r²SCAN+rVV10 gives Tl$_{3}$Pu$_{3}$TiS$_{8}$ [R$\bar{3}$m] a volume of 26.9 Å³ per atom. r²SCAN+rVV10 predicts that CsK$_{2}$AcI$_{6}$ [R3] has a volume of 51.9 Å³ per atom.